First-principles data

When trigonal Br<sub>6</sub>Na<sub>3</sub>Sc [P-31c, no. 163] is calculated with r²SCAN, the density is 3.29 g/cm³, the energy above competing phases is 6 meV/atom and the cohesive energy is 3.39 eV/atom.

We ran r²SCAN on monoclinic GaH<sub>4</sub>Sr<sub>4</sub>Zn<sub>3</sub> [Pm, no. 6] and found that its density is 3.89 g/cm³, its cohesive energy is 2.33 eV/atom and its states at Fermi level is 0.388 per eV per atom.

We ran r²SCAN+U on monoclinic CaF<sub>5</sub>Mn [C2/c, no. 15] and found that its density is 3.11 g/cm³ and its energy above competing phases is -3 meV/atom.

When cubic CsLi<sub>2</sub>Sb [Fm-3m, no. 225] is calculated with r²SCAN+rVV10, the density is 4.00 g/cm³, the energy above competing phases is 245 meV/atom and the cohesive energy is 2.16 eV/atom.

We ran r²SCAN+U on hexagonal Mo<sub>3</sub>Ni<sub>2</sub>O<sub>8</sub> [P6<sub>3</sub>mc, no. 186] and found that its density is 6.23 g/cm³ and its energy above competing phases is 127 meV/atom.

When orthorhombic B<sub>2</sub>CoFe [Pmn2<sub>1</sub>, no. 31] is calculated with r²SCAN, the density is 7.23 g/cm³, the energy above competing phases is 34 meV/atom, the cohesive energy is 5.69 eV/atom and the states at Fermi level is 0.46 per eV per atom.

When tetragonal Ru<sub>3</sub>ZnZr<sub>8</sub> [P4/mmm, no. 123] is calculated with r²SCAN, the density is 7.83 g/cm³, the energy above competing phases is 28 meV/atom, the cohesive energy is 5.88 eV/atom and the states at Fermi level is 0.78 per eV per atom.

We ran r²SCAN+rVV10 on orthorhombic Al<sub>4</sub>BaS<sub>7</sub> [Pmn2<sub>1</sub>, no. 31] and found that its density is 2.89 g/cm³, its energy above competing phases is 1 meV/atom and its cohesive energy is 4.77 eV/atom.

When ThNi5 [P6/mmm] is calculated with r²SCAN, the density is 10.60 g/cm³, the energy above competing phases is -55 meV/atom, the cohesive energy is 5.23 eV/atom and the states at Fermi level is 0.78 per eV per atom.

We ran r²SCAN+rVV10 on monoclinic Cd<sub>2</sub>Mg<sub>2</sub>SeTe<sub>3</sub> [C2, no. 5] and found that its density is 4.75 g/cm³, its energy above competing phases is 42 meV/atom and its cohesive energy is 2.91 eV/atom.

We ran r²SCAN on orthorhombic SiSr<sub>4</sub>Zn<sub>3</sub> [Pmm2, no. 25] and found that its density is 3.89 g/cm³, its energy above competing phases is 35 meV/atom, its cohesive energy is 2.31 eV/atom and its states at Fermi level is 0.64 per eV per atom.

We ran r²SCAN+rVV10 on monoclinic Al<sub>4</sub>P<sub>6</sub>S<sub>18</sub> [C2, no. 5] and found that its density is 2.53 g/cm³, its energy above competing phases is -15 meV/atom and its cohesive energy is 3.89 eV/atom.

We ran r²SCAN+rVV10 on rhombohedral In<sub>3</sub>Se [R-3m, no. 166] and found that its density is 6.73 g/cm³, its energy above competing phases is 50 meV/atom, its cohesive energy is 2.94 eV/atom and its states at Fermi level is 0.35 per eV per atom.

When monoclinic caesium hydrogen selenate [P2<sub>1</sub>/c, no. 14] is calculated with r²SCAN, the density is 3.72 g/cm³, the energy above competing phases is -14 meV/atom and the cohesive energy is 3.62 eV/atom.

We ran r²SCAN on hexagonal AlGaMg<sub>14</sub> [P-6m2, no. 187] and found that its density is 2.11 g/cm³, its energy above competing phases is 29 meV/atom, its cohesive energy is 1.90 eV/atom and its states at Fermi level is 0.37 per eV per atom.

When C6ON4 [P21/c] is calculated with r²SCAN+D4, the density is 1.50 g/cm³ and the energy above competing phases is 764 meV/atom.

When cubic trinickel nitride [Pm-3m, no. 221] is calculated with r²SCAN, the density is 6.51 g/cm³, the energy above competing phases is 241 meV/atom, the cohesive energy is 4.45 eV/atom and the states at Fermi level is 0.87 per eV per atom. As measured, Ni3N (P6322) has a density of 7.91 g/cm³ (X-ray).

We ran r²SCAN on hexagonal AlC<sub>3</sub>Ti<sub>4</sub> [P6<sub>3</sub>/mmc, no. 194] and found that its density is 4.38 g/cm³, its energy above competing phases is -2 meV/atom, its cohesive energy is 6.56 eV/atom and its states at Fermi level is 0.23 per eV per atom.

When B1 barium sulphide is calculated with r²SCAN, the density is 4.24 g/cm³, the energy above competing phases is -330 meV/atom and the cohesive energy is 4.92 eV/atom. Measurements on it find a density of 4200 kg/m³ (298 K) and a cohesive energy of 4.718 eV per atom (experimental atomization energy per formula unit).

When cubic Cu<sub>3</sub>Hf<sub>4</sub>O<sub>12</sub>Sr [Im-3, no. 204] is calculated with r²SCAN+U, the density is 8.41 g/cm³ and the energy above competing phases is 40 meV/atom.

We ran r²SCAN+rVV10 on K3Au3Sb2 [R-3m] and found that its density is 6.71 g/cm³, its energy above competing phases is -31 meV/atom and its cohesive energy is 2.98 eV/atom.

We ran r²SCAN on orthorhombic CrV<sub>5</sub> [Cmmm, no. 65] and found that its density is 6.51 g/cm³, its cohesive energy is 4.46 eV/atom and its states at Fermi level is 1.26 per eV per atom.

When Rb2V3O8 [P4bm] is calculated with r²SCAN+U, the density is 3.38 g/cm³ and the energy above competing phases is -26 meV/atom.

We ran r²SCAN on AlB2-type Ni<sub>2</sub>Th and found that its density is 10.68 g/cm³, its cohesive energy is 5.45 eV/atom and its states at Fermi level is 1.08 per eV per atom.

We ran r²SCAN on CuEr2KSe4 [Cmcm, no. 63] and found that its density is 6.25 g/cm³ and its energy above competing phases is -11 meV/atom.

When tetragonal CoFe<sub>4</sub> [I4/mmm, no. 139] is calculated with r²SCAN, the density is 8.12 g/cm³, the energy above competing phases is -6 meV/atom, the cohesive energy is 4.79 eV/atom and the states at Fermi level is 0.41 per eV per atom.

When orthorhombic Li<sub>2</sub>S<sub>3</sub>Si [Cmc2<sub>1</sub>, no. 36] is calculated with r²SCAN, the density is 1.95 g/cm³, the energy above competing phases is -10 meV/atom and the cohesive energy is 3.98 eV/atom. As measured, it has a density of 1.97 g/cm³ (equilibrium orthorhombic, calculated from lattice parameters).

When TaTe4 [P4/mcc] is calculated with r²SCAN+rVV10, the density is 7.80 g/cm³, the cohesive energy is 3.95 eV/atom and the states at Fermi level is 0.276 per eV per atom.

We ran r²SCAN on wurtzite-kesterite Ag<sub>2</sub>S<sub>4</sub>SiZn and found that its density is 4.36 g/cm³, its energy above competing phases is -15 meV/atom and its cohesive energy is 3.58 eV/atom. As measured, it has a density of 4.366 g/cm³ (monoclinic, calculated from X-ray cell).

We ran r²SCAN on hexagonal lithium iodide [P6<sub>3</sub>mc, no. 186] and found that its density is 3.37 g/cm³, its energy above competing phases is -951 meV/atom and its cohesive energy is 2.81 eV/atom. Experiment gives LiI (Fm-3m) a density of 4.08 g/cm³ (theoretical density) and a cohesive energy of 529 kJ/mol (heats of formation).

We ran r²SCAN+rVV10 on cubic BaI<sub>8</sub>Na<sub>6</sub> [Fm-3m, no. 225] and found that its density is 3.96 g/cm³, its energy above competing phases is 37 meV/atom and its cohesive energy is 2.94 eV/atom.

We ran r²SCAN+U on monoclinic B<sub>2</sub>BaCuO<sub>5</sub> [C2, no. 5] and found that its density is 4.24 g/cm³ and its energy above competing phases is 13 meV/atom.